Calculated properties

Formula	Space group	Method	Calculated energy band gap [eV]
yttrium monocarbide	Cmcm	HSE06	0.0